When Au4Cu3 in Immm is calculated with optB88-vdW (remark: doubtful: it includes the strain energy of another functional's geometry), the formation energy from the elements is -0.01 eV/atom. When C₈H₄Cl₂N₂ in C2/c is calculated with HSE06+D3(BJ), the calculated lowest direct band-gap energy E_dir is 3.556 eV and the m_h* (harmonic average over directions) is 1.837 m₀. We ran vdW-DF-cx on Mg2C in Fm-3m (+2% uniaxial strain along [111], other dimensions held) and found that its E(ε) − E(0) is 2.412 meV/atom and its tension-positive uniaxial stress is 2.667 GPa. When Ca3PClBr2 in P4/mmm (on the lattice of Ca3AsClBr2) is calculated with optB88-vdW, the m_h* (harmonic average over directions) is 0.408 m₀. When CdN₂Ti in I4̄2d is calculated with MS1, the formation energy from the elements is -0.67 eV/atom. We ran GGA-PBEsol on GeO₂Sr₂Te₂ in C2/m (under 6 GPa) and found that its CBM effective mass is 0.98 m₀. We ran DFT-LDA on InNbS₃ in P2₁/m (remark: doubtful: it includes the strain energy of another functional's geometry) and found that its formation energy from the elements is -0.90 eV/atom. When BRh₆Sc₂ in Fm3̄m is calculated with PET-MAD-S 1.6 (machine-learned potential), the longitudinal sound velocity v_l (polycrystalline) is 5.721 km/s, the transverse elastic wave velocity in the polycrystal is 2.892 km/s and the θ_D^el is 399.4 K. When Mn₂Ni₅Pd₃ in P4/mmm is calculated with optPBE-vdW, the DOS within ~0.2 eV of E_F is 1.340 states/eV per atom, the spin polarisation near the Fermi level is -11.19 % and the highest spin moment of any atom is 3.231 Bohr magnetons. When Cd₃MgO in Pm3̄m is calculated with r2SCAN+rVV10, the DOS within ~0.2 eV of E_F is 0.333 states/eV per atom. We ran r²SCAN on BiGa₂Mg₅ in I4/mmm and found that its mean atomic volume is 21.5 Å3/atom. We ran HSE on MnSe₃V in P2₁/m and found that its calculated band gap E_g is 0.00 eV. We ran GGA-PBEsol on potassium hexafluorotantalate in R3̄m and found that its median photon energy of the optical transitions is 11.99 eV. We ran GGA-PBEsol on Hg₃Ta in P6̄m2 and found that its volumetric mass density is 16.36 g/cm³, its mean NN distance is 2.968 Å, its unit cell dimension a is 3.084 Å, its unit cell dimension c is 9.647 Å and its mean distance between the mercury site and the 12 closest atoms is 3.051 Å. When a sheet of Ge2SeTe (+0.75% biaxial strain in its plane) is calculated with PET-OMAD-S (machine-learned potential), the E(ε) − E(0) is 0.789 meV/atom and the average in-plane stress σ_2D (+ tensile, − compressive) is 0.391 N/m. When Ir₄Mn₅ in I4/mmm (under 3 GPa) is calculated with HSE (remark: not the ground state; doubtful: the cell isn't fully relaxed), the calculated band gap E_g is 0.00 eV. When magnesium boron nitride in P4/mmm ((001) plane strained biaxially by -1%) is calculated with HSE, the unit cell dimension a is 3.045 Å, the unit cell dimension c is 7.887 Å, the volumetric mass density is 2.854 g/cm³, the mean NN distance is 1.747 Å, the minimum first-shell coordination distance d_min of N is 1.337 Å and the d_max from N to its first coordination shell is 2.153 Å. In experiments on Mg3BN3 (tetragonal, high-pressure phase), the density is 2.75 g/cm³. When Hg₂S₄TeZn₃ in Imm2 is calculated with PET-OMat-S (machine-learned potential), the bulk modulus B is 55 GPa. When Br₄Cs₂F₂Ti in C2/m is calculated with HSE06+BSE, the exciton binding energy (lowest direct state) is 1.854 eV and the photon energy of the first optically allowed exciton resonance is 1.268 eV. We ran GGA-PBEsol on Ca₂Cu₄Ga₃Mg in P4̄m2 and found that its bulk modulus B is 72 GPa. When MnNbS₄ in P2/m is calculated with HSE06+D3(BJ), the total magnetic moment per atom is 0.63 μ_B/atom. When LaO₆Sc₃ in R3̄ is calculated with MACE-MPA-0 (machine-learned potential), the G_VRH is 59.77 GPa, the Young's modulus (Voigt–Reuss–Hill average) is 153.6 GPa, the elastic stiffness constant C11 is 254.2 GPa, the elastic stiffness constant C12 is 109.3 GPa, the elastic stiffness constant C13 is 52.65 GPa and the elastic stiffness constant C33 is 172.7 GPa. We ran GGA-PBEsol on Pb₅Se₆Zn in C2/m (+2% [001] uniaxial strain) and found that its E(ε) − E(0) is 1.686 meV/atom and its tension-positive uniaxial stress is 1.049 GPa. When Ba₃Cu₆Ge₂Si in C2/m ((001) plane strained biaxially by +2.25%) is calculated with r²SCAN, the mean atomic volume is 22.5 Å3/atom.